DFT-HSE06 predicts that orthorhombic In2Ga2P3As (space group Amm2, no. 38) has a calculated maximum gap around the Fermi energy of 1.397 eV and a calculated E_gap (HOMO-LUMO) of 1.397 eV.

DFT-r2SCAN predicts that hexagonal lutetium gold silicide LuAuSi (space group P-6m2, no. 187) (remark: doubtful) has an electronic DOS in a window of about ±0.4 eV centered on the Fermi energy of 0.242 states/eV per atom.

HSE12s predicts that a neutral Ni vacancy in PtNiGe (space group P4/nmm) (24-atom cell) has an electronic DOS in a window of about ±0.4 eV centered on the Fermi energy of 0.139 states/eV per atom.

DFT-r2SCAN gives a neutral Pt-on-La antisite in La2NiPtO6 (space group C2/m) (30-atom cell, from the pure elements) (remark: not the ground state; doubtful) a formation energy E_f of 10.02 eV.